[Stillinger-Weber (force field)] Cd3Hg3Se2Te4 (P3m1): Voigt–Reuss–Hill shear modulus = 18.95 GPa, VRH Young's modulus = 49.93 GPa, elastic stiffness coefficient c11 = 73.18 GPa, elastic stiffness coefficient c12 = 33.07 GPa, elastic stiffness coefficient c13 = 30.43 GPa, elastic stiffness coefficient c33 = 75.70 GPa
[PET-OMat-S (machine-learned potential)] AlAs4BIn2 (P3m1): Voigt–Reuss–Hill shear modulus = 27.49 GPa, VRH Young's modulus = 71.66 GPa, elastic stiffness coefficient c11 = 88.26 GPa, elastic stiffness coefficient c12 = 42.91 GPa, elastic stiffness coefficient c13 = 38.08 GPa, elastic stiffness coefficient c33 = 140.8 GPa
[SevenNet-0 (machine-learned potential)] Ga3P2Sb (P3m1): Voigt–Reuss–Hill shear modulus = 22.24 GPa, VRH Young's modulus = 59.20 GPa, elastic stiffness coefficient c11 = 88.75 GPa, elastic stiffness coefficient c12 = 42.26 GPa, elastic stiffness coefficient c13 = 39.47 GPa, elastic stiffness coefficient c33 = 105.3 GPa
[SevenNet-0 (machine-learned potential)] Mg2ZnGe (Cmcm) (remark: doubtful: it relaxed to a cell whose proportions differ from the given one's by over 8%): Voigt–Reuss–Hill shear modulus = 9.35 GPa, VRH Young's modulus = 26.51 GPa, Poisson's ratio (Hill) = 0.417, longitudinal acoustic velocity (polycrystalline average) = 4.011 km s⁻¹, polycrystalline transverse sound velocity = 1.510 km s⁻¹, Debye temperature from elastic constants = 191.5 K